Computed values

When a surface Al atom (bonded to 4 N; 2.7 Å below the surface's top heavy atom; one of 6 alike) of AlN(10-10) surface with every topmost Al capped by one NH2 and every topmost N by one H is calculated with r²SCAN on r²SCAN+rVV10 geometries, the net Bader charge of the aluminum atom in the ground state is 2.41 e and the final-state Bader charge of Al, including the core-hole charge is 2.72 e.

We ran r²SCAN on interstitial Co in alpha-Al2O3 in R-3c (charge +3, atom: Al with 6 O at 1.81 to 1.97 Å and 1 Co at 2.26 Å, 2.3 Å from the defect) and found that its net Bader charge on Al in the ground state is 2.50 e and its Bader charge difference Δq of Al (defective minus pristine crystal) is -0.01 e.